hexagonal Fe3Ge(10-10) surface | r²SCAN | surface energy per unit area: 1.47 J/m^2
Ba2SrTeO6(01-12) surface [R-3] | r²SCAN | surface energy per unit area: 1.03 J/m^2
YFe4Ge2(211) surface [P42/mnm] | r²SCAN | surface energy per unit area: 1.58 J/m^2
K3Ga2As2(001) surface [Immm] | r²SCAN | surface energy per unit area: 0.19 J/m^2
K5Sc3F14(001) surface [P4/mnc] | r²SCAN | surface energy per unit area: 0.41 J/m^2
ordered Cd0.2Zn0.8Se(100) surface [I-4m2] | r²SCAN+rVV10 | surface energy per unit area: 0.53 J/m^2
Sr2NdRuO6 [P21/c], (010) surface | r²SCAN | surface energy per unit area: 1.14 J/m^2
A15 Mo3Ir(310) surface | LDA | surface energy per unit area: 3.34 J/m^2
Tl4SeI2(131) surface [Cmce] | r²SCAN+rVV10 (remark: perhaps lowered by a distortion) | surface energy per unit area: 0.20 J/m^2
Rb4As2S5(100) surface [Cm], another cut | r²SCAN | surface energy per unit area: 0.24 J/m^2
CsCl-type titanium monoaluminide(211) surface | r²SCAN (remark: perhaps lowered by a distortion) | surface energy per unit area: 1.74 J/m^2
BaPd2In(102) surface [Pnma] | r²SCAN | surface energy per unit area: 0.74 J/m^2
Na4Sr2SiP4 [Cc], (110) surface | r²SCAN (remark: may be polar) | surface energy per unit area: 0.51 J/m^2
MnAl3(211) surface [P42/mnm] | r²SCAN | surface energy per unit area: 1.56 J/m^2
CoAlGe(102) surface [Pnma] | r²SCAN | surface energy per unit area: 1.47 J/m^2
α-anhydrous magnesium sulfate(112) surface | r²SCAN | surface energy per unit area: 0.49 J/m^2
γ-Ba4Ta2O9(0001) surface [P63/m] | r²SCAN | surface energy per unit area: 0.68 J/m^2
Zr2CuGe4(102) surface [Amm2] | r²SCAN | surface energy per unit area: 0.62 J/m^2
magnesium metaborate(110) surface [C2/c] | r²SCAN | surface energy per unit area: 0.70 J/m^2
Pd3Cu5(321) surface [Im-3m] | r²SCAN | surface energy per unit area: 1.74 J/m^2
t-hafnium dioxide(103) surface | r²SCAN+rVV10 | surface energy per unit area: 1.62 J/m^2
Sc2TiN3(01-12) surface [P-3m1] | r²SCAN | surface energy per unit area: 1.39 J/m^2
HfNbSn(001) surface [I4/mmm] | r²SCAN | surface energy per unit area: 1.20 J/m^2
YZr2N3(110) surface [I4/mmm] | r²SCAN | surface energy per unit area: 1.34 J/m^2